bixbyite In2O3 in Ia-3, As on O's site, net spin 0 μB at charge +3 and 1 μB at charge +2, in a metastable form at charge +3; HSE06 hybrid DFT (remark: it has rearranged away from the named sites; a lower electronic state was found; one charge is never the lowest (negative U); one vibration describes it poorly; the host also self-traps holes; such barriers missed their lab check, and real ones can be far lower); hole capture barrier E_b (classical, CCD, initial charge state q = +2): 0.01 eV
monoclinic ZrO2 in P21/c, interstitial Zr, net spin 1 μB at charge +3 and 0 μB at charge +2; DD-r2SCAN (remark: such barriers missed their lab check, and real ones can be far lower); classical electron-capture energy barrier from the crossing of the configuration-coordinate curves, initial charge +3: 0.66 eV; E_b (Marcus), electron capture, q = +3: 0.37 eV
zinc-blende GaAs in F-43m, interstitial C, net spin 1 μB at charge +1 and 2 μB at charge 0, in a metastable form at charge +1; DD-r2SCAN (remark: the spin is unsure; from an extrapolated curve; such barriers missed their lab check, and real ones can be far lower); hole capture barrier E_b (classical, CCD, initial charge state q = 0): 0.01 eV
wurtzite GaN, Li_{Ga}-Mg_{Ga}, net spin 1 μB at charge -2 and 0 μB at charge -3; HSE06 hybrid DFT (remark: the pair isn't bound at some charges; from an extrapolated curve; such barriers missed their lab check, and real ones can be far lower); hole capture barrier E_b (classical, CCD, initial charge state q = -3): 0.97 eV
2H-AlN, Zn_{Al}-Hᵢ, net spin 1 μB at charge -1 and 0 μB at charge -2; HISS (remark: one charge is never the lowest (negative U); the pair isn't bound at some charges; from an extrapolated curve; such barriers missed their lab check, and real ones can be far lower); hole capture barrier E_b (classical, CCD, initial charge state q = -2): 1.11 eV
o-HfO₂ in No. 29, point defect C_{O}, on the O site with 4 Hf neighbours at a mean 2.18 Å, net spin 0 μB at charge +6 and 1 μB at charge +5, in a metastable form at charge +5; HISS (remark: it has rearranged away from the named sites; one charge is never the lowest (negative U); an unsure charge correction; a lower structure may be missing; from an extrapolated curve; such barriers missed their lab check, and real ones can be far lower); classical electron-capture energy barrier from the crossing of the configuration-coordinate curves, initial charge +6: 0.25 eV
beta-Ga2O3 in C2/m, Ti on Ga's site, on the Ga site with 6 O neighbours at a mean 2.00 Å, net spin 0 μB at charge +1 and 1 μB at charge 0; DD-r2SCAN (remark: such barriers missed their lab check, and real ones can be far lower); classical electron-capture energy barrier from the crossing of the configuration-coordinate curves, initial charge +1: 0.03 eV; E_b (Marcus), electron capture, q = +1: 0.04 eV
rhombohedral AlLaO₃ in No. 167, point defect Mg_{Al}, net spin 1 μB at charge 0 and 0 μB at charge -1; HISS (remark: from an extrapolated curve; such barriers missed their lab check, and real ones can be far lower); hole capture barrier E_b (classical, CCD, initial charge state q = -1): 0.05 eV; Marcus activation energy for hole capture by the defect in charge state -1: 0.09 eV
diamond cubic Si in No. 227, Zn_{Si}-Oᵢ, net spin 1 μB at charge -1 and 0 μB at charge -2; DD-r2SCAN (remark: the pair isn't bound at some charges; one vibration describes it poorly; such barriers missed their lab check, and real ones can be far lower); classical electron-capture energy barrier from the crossing of the configuration-coordinate curves, initial charge -1: 0.04 eV; E_b (Marcus), electron capture, q = -1: 0.01 eV; Marcus activation energy for hole capture by the defect in charge state -2: 0.33 eV
rutile O₂Ti in No. 136, point defect F_{O}, net spin 0 μB at charge +1 and 1 μB at charge 0; HSE06 hybrid DFT (remark: depends on the cell's size; from an extrapolated curve; such barriers missed their lab check, and real ones can be far lower); classical electron-capture energy barrier from the crossing of the configuration-coordinate curves, initial charge +1: 0.12 eV; E_b (Marcus), electron capture, q = +1: 0.12 eV
ZrSiO4 in I41/amd, N on O's site, net spin 1 μB at charge 0 and 0 μB at charge -1; HSE06 hybrid DFT (remark: from an extrapolated curve; such barriers missed their lab check, and real ones can be far lower); hole capture barrier E_b (classical, CCD, initial charge state q = -1): 0.34 eV
low quartz (O₂Si), C_{O}-Liᵢ, net spin 1 μB at charge 0 and 0 μB at charge -1; DD-r2SCAN (remark: such barriers missed their lab check, and real ones can be far lower); classical electron-capture energy barrier from the crossing of the configuration-coordinate curves, initial charge 0: 1.85 eV; E_b (Marcus), electron capture, q = 0: 1.86 eV
tetragonal O₃SrTi, point defect V_{Sr}, net spin 1 μB at charge -1 and 0 μB at charge -2; HISS (remark: one charge is never the lowest (negative U); depends on the cell's size; may include a distortion of the host itself; such barriers missed their lab check, and real ones can be far lower); classical electron-capture energy barrier from the crossing of the configuration-coordinate curves, initial charge -1: 0.63 eV
InGaZnO4 in P2/m, W on In's site next to interstitial O, with its cations ordered, on the In site with 6 O neighbours at a mean 2.19 Å, net spin 1 μB at charge +2 and 0 μB at charge +1, in a metastable form at charge +1; HSE06 hybrid DFT (remark: one charge is never the lowest (negative U); such barriers missed their lab check, and real ones can be far lower); classical electron-capture energy barrier from the crossing of the configuration-coordinate curves, initial charge +2: 0.06 eV; E_b (Marcus), electron capture, q = +2: 0.05 eV; hole capture barrier E_b (classical, CCD, initial charge state q = +1): 0.01 eV; Marcus activation energy for hole capture by the defect in charge state +1: 0.01 eV
alpha-quartz GeO2 in P3121, F on O's site, net spin 1 μB at charge 0 and 0 μB at charge -1, in a metastable form at charge 0; HSE06 hybrid DFT (remark: one charge is never the lowest (negative U); it has rearranged away from the named sites; one vibration describes it poorly; such barriers missed their lab check, and real ones can be far lower); classical electron-capture energy barrier from the crossing of the configuration-coordinate curves, initial charge 0: 0.11 eV; E_b (Marcus), electron capture, q = 0: 0.03 eV
ordered Hf₀.₅Zr₀.₅O₂ in No. 7, point defect Sb_{Hf}, net spin 0 μB at charge +1 and 1 μB at charge 0; DD-r2SCAN (remark: one charge is never the lowest (negative U); the host also self-traps holes; such barriers missed their lab check, and real ones can be far lower); hole capture barrier E_b (classical, CCD, initial charge state q = 0): 1.64 eV; Marcus activation energy for hole capture by the defect in charge state 0: 0.91 eV